Computed values

Compound & Space group & Theory & Result \\
\hline
CdIn2Se4 & P-42m & HSE06 with spin-orbit coupling & direct–fundamental bandgap difference ΔE$_g$ in HSE06 with SOC 0.00 eV; valence-band-edge valley splitting calculated with HSE06 0.000 meV \\
Pb2Pt3Se6 & P3m1 & HSE06 with spin-orbit coupling & direct–fundamental bandgap difference ΔE$_g$ in HSE06 with SOC 0.24 eV; valence-band-edge valley splitting calculated with HSE06 85 meV \\
AuCN & P6mm & HSE06 with spin-orbit coupling & direct–fundamental bandgap difference ΔE$_g$ in HSE06 with SOC 0.33 eV; valence-band-edge valley splitting calculated with HSE06 0.000 meV \\
antifluorite Li2Te & Fm-3m & HSE06 with spin-orbit coupling & direct–fundamental bandgap difference ΔE$_g$ in HSE06 with SOC 0.87 eV; valence-band-edge valley splitting calculated with HSE06 0.000 meV \\
Hg3W7As2S12 & P1 & HSE06 with spin-orbit coupling & direct–fundamental bandgap difference ΔE$_g$ in HSE06 with SOC 0.06 eV; valence-band-edge valley splitting calculated with HSE06 511 meV \\
tetragonal zircon BiVO4 & I41/amd & HSE06 with spin-orbit coupling & direct–fundamental bandgap difference ΔE$_g$ in HSE06 with SOC 0.00 eV \\
Tl$_3$OCl & P6$_3$/mmc & HSE06 with spin-orbit coupling & direct–fundamental bandgap difference ΔE$_g$ in HSE06 with SOC 0.00 eV \\
Ba2H2ICl & P4mm & HSE06 with spin-orbit coupling & direct–fundamental bandgap difference ΔE$_g$ in HSE06 with SOC 0.01 eV; HSE06-calculated overall uniaxial share of spin polarisation at the valence band edge 50 %; valence-band-edge valley splitting calculated with HSE06 0.000 meV \\
indium selenide (In$_2$Se$_3$) & R3m & HSE06 with spin-orbit coupling & direct–fundamental bandgap difference ΔE$_g$ in HSE06 with SOC 0.13 eV; valence-band-edge valley splitting calculated with HSE06 15 meV \\
thallium bismuth oxide (TlBiO$_2$) & P4mm & HSE06 with spin-orbit coupling & direct–fundamental bandgap difference ΔE$_g$ in HSE06 with SOC 0.38 eV; valence-band-edge valley splitting calculated with HSE06 26 meV \\
Tl$_2$CdAs$_2$Te$_5$ & P3m1 & HSE06 with spin-orbit coupling & direct–fundamental bandgap difference ΔE$_g$ in HSE06 with SOC 0.19 eV; valence-band-edge valley splitting calculated with HSE06 85 meV \\